With DFT-HSE06, we obtain for a neutral W vacancy (4-fold site) in W3B2 in P4/mbm (30-atom cell, W-rich) (remark: doubtful: it includes the strain energy of another functional's geometry) a formation energy of 1.1 eV.

Calculations on a neutral Zr vacancy in ZrZn3 in P63/mmc (24-atom cell, Zn-rich) with r2SCAN+SOC yield a formation energy of 1.0 eV.

Calculations on a neutral N vacancy (site 7 of 7) in Ga4Al4N7P in Cm (32-atom cell, from the pure elements) with DFT-PBEsol yield a formation energy of 4.9 eV.

With rMS-RPBEl, we obtain for the neutral V(Ni) defect in cubic Ni3Bi2Se2 in I213 (28-atom cell, from the pure elements) (remark: doubtful: it includes the strain energy of another functional's geometry) a formation energy of 0.4 eV.